First-principles data

## InAlGa4As6 in P3m1, no. 156
PBEsol results
mixing enthalpy with respect to P3m1 InGa5As6 and P3m1 InAl5As6: 0.593 meV per atom